r2SCAN and HSE06 run on K3LiIrO4 in C2/c finished: εs = 9.3
r²SCAN run on beta-LaB5O9 (remark: without LO-TO splitting) finished: highest optical phonon frequency at Γ = 1453 cm^-1
HSE06 + spin-orbit coupling run on AgLaCa2Se4 in P2/m, monoclinic, holes finished: Seebeck coefficient at 900 K and a carrier concentration of 1e+18 cm⁻³ = 762 uV/K, Seebeck coefficient at 900 K and a carrier concentration of 1e+19 cm⁻³ = 564 uV/K, Seebeck coefficient at 900 K and a carrier concentration of 1e+20 cm⁻³ = 367 uV/K, Seebeck coefficient at 900 K and a carrier concentration of 1e+21 cm⁻³ = 178 uV/K
r2SCAN and r2SCAN+rVV10 run on Pb3SnTe4 in Pmn21 finished: refractive index for polarisation parallel to the a-axis = 3.093, refractive index for light polarized along the b axis = 3.617, refractive index nc (E ∥ c) = 4.555
PBEsol + spin-orbit coupling run on δ-SnAu in P6_3/mmc, hexagonal finished: square root of the mean-square Fermi velocity = 1.12 ×10⁶ m/s, logarithmic moment ωln of the Eliashberg function = 6.9 meV, coupling-weighted RMS phonon energy = 9.1 meV, electron-phonon coupling constant λ times mean square phonon energy = 41 meV², energy below which phonons contribute 50% of the EPC constant λ = 5.9 meV, energy of the highest-frequency phonon mode = 22 meV
r²SCAN run on Pr3Sb5O12 in I-43m, cubic (remark: signs depend on the cell's orientation) finished: piezoelectric charge coefficient d14 = 6.8 pC/N
r²SCAN run on ZrNbC2 in R-3m finished: energy below which phonons contribute half of the electrical resistivity at 77 K = 19 meV
r²SCAN run on PbK2O3 in P6_3/mcm, hexagonal finished: average phonon frequency of the K atoms = 154 cm^-1, average phonon frequency of the Pb atoms = 125 cm^-1, average phonon frequency of the O atoms = 345 cm^-1
r²SCAN run on ZnSnP2O7 in P-1 finished: maximum phonon wavenumber = 1227 cm^-1, zone-center wavenumber νLO of the highest longitudinal mode = 1227 cm^-1, average phonon frequency ⟨ω⟩ = 464 cm^-1, Debye temperature from the mean phonon frequency = 890 K, largest gap in the vibrational density of states (VDOS) = 170 cm^-1, zero-point energy = 86.3 meV atom⁻¹
r2SCAN+U run on VMn2O5 in C2/c, monoclinic, 600 K finished: median MFP of heat-carrying phonons = 3.0 nm, median group velocity vg of the heat carriers = 3.0 km/s, median τ of heat-carrying phonons = 1.1 ps
HSE06 + spin-orbit coupling run on chalcopyrite CuBS2, electrons finished: Seebeck coefficient at 600 K and a carrier concentration of 1e+18 cm⁻³ = -480 uV/K, Seebeck coefficient at 600 K and a carrier concentration of 1e+19 cm⁻³ = -286 uV/K, Seebeck coefficient at 600 K and a carrier concentration of 1e+20 cm⁻³ = -130 uV/K, Seebeck coefficient at 600 K and a carrier concentration of 1e+21 cm⁻³ = -71 uV/K
r2SCAN+U run on VNaRb2F6 in R-3m, rhombohedral finished: distance between the nearest vanadium and fluorine atoms = 1.95 Å, distance between the nearest sodium and fluorine atoms = 2.27 Å, distance between the nearest rubidium and fluorine atoms = 2.99 Å
r²SCAN run on Mn2AlCr3S8 in R-3m finished: mean on-site interatomic force constant (IFC) for Mn = 119 N/m, mean on-site interatomic force constant (IFC) for Al = 137 N/m, mean on-site interatomic force constant (IFC) for Cr = 194 N/m, mean on-site interatomic force constant (IFC) for S = 149 N/m
r²SCAN run on Ca3Cu2Zn2As4 in P-3m1, at 300 K finished: lattice thermal conductivity κL = 4.0 W m⁻¹ K⁻¹, κ_lat without phonon-isotope scattering = 4.0 W m⁻¹ K⁻¹, lattice thermal conductivity at a grain size of 100 nm = 2.8 W m⁻¹ K⁻¹, phonon thermal diffusivity Dph = 2.0 mm²/s, heat capacity at constant volume (Cv) = 1.94 MJ/(m³ K), specific-heat-weighted anharmonic phonon linewidth in percent of frequency = 1.6
r²SCAN run on SrVO2(PO4) in P21/c finished: position of the strongest Raman peak = 845 cm^-1, percent of the area under the Raman spectrum due to the strongest band = 18, scattering efficiency of the strongest Raman line = 260 ×10⁻⁹ per cm per sr, Raman scattering efficiency dS/dΩ summed over all modes = 1400 ×10⁻⁹ per cm per sr, average high-frequency dielectric constant ε∞ = 3.46
HSE06 + spin-orbit coupling run on defect chalcopyrite Ga2HgSe4 in I-4, tetragonal finished: ni at 900 K = 4e+14 cm^-3
r²SCAN run on In3TlS5 in C2/m, monoclinic finished: mean on-site interatomic force constant (IFC) for Tl = 18 N/m, mean on-site interatomic force constant (IFC) for In = 125 N/m, mean on-site interatomic force constant (IFC) for S = 107 N/m
r²SCAN run on chalcopyrite NaPN2 in I-42d, at 600 K finished: frequency at which the normalised accumulated lattice thermal conductivity reaches 50% = 100 cm^-1, frequency at which the normalised accumulated lattice thermal conductivity reaches 90% = 439 cm^-1
r²SCAN run on ordered CuGaSe1.5S0.5 in C2, monoclinic (remark: without LO-TO splitting) finished: highest optical phonon frequency at Γ = 327 cm^-1
r2SCAN + spin-orbit coupling run on Mo3Sc2Si4 in Pnma, orthorhombic, holes (remark: The undoped crystal's own electrons and holes change the coefficient by 10 μV/K or more up to 10²¹ per cm³ at 300 K, up to 10²¹ at 600 K and up to 10²¹ at 900 K, and the second set's often at heavier doping and lower temperature too. Those values, of which some even have their sign reversed, hang on the overlap, and on giving electrons and holes the same relaxation time. HSE06 gives these bands no gap) finished: Seebeck coefficient at 600 K and a carrier concentration of 1e+18 cm⁻³ = -4 uV/K, Seebeck coefficient at 600 K and a carrier concentration of 1e+19 cm⁻³ = -4 uV/K, Seebeck coefficient at 600 K and a carrier concentration of 1e+20 cm⁻³ = 2 uV/K, Seebeck coefficient at 600 K and a carrier concentration of 1e+21 cm⁻³ = 44 uV/K
r2SCAN and r2SCAN+rVV10 run on BiTeSe in C2/m finished: maximum polar-mode LO frequency ωLO = 179 cm^-1
r2SCAN+rVV10 run on Ba4Ga2Te2S5 in P4/mbm, at 600 K finished: frequency ω at which the normalized cumulative κL of 100 nm grains reaches 50% = 39 cm^-1, frequency ω at which the normalized cumulative κL of 100 nm grains reaches 90% = 88 cm^-1
r2SCAN+rVV10 run on MgInGaSe4 in I-4, at 600 K finished: phonon thermal conductivity along the a axis = 2.4 W m⁻¹ K⁻¹, lattice thermal conductivity along the b axis = 2.4 W m⁻¹ K⁻¹, LTC along the c-axis = 2.7 W m⁻¹ K⁻¹
r2SCAN + spin-orbit coupling run on LaBiO4 in P21/c, electrons finished: Seebeck coefficient at 900 K and a carrier concentration of 1e+18 cm⁻³ = -590 uV/K, Seebeck coefficient at 900 K and a carrier concentration of 1e+19 cm⁻³ = -394 uV/K, Seebeck coefficient at 900 K and a carrier concentration of 1e+20 cm⁻³ = -210 uV/K, Seebeck coefficient at 900 K and a carrier concentration of 1e+21 cm⁻³ = -77 uV/K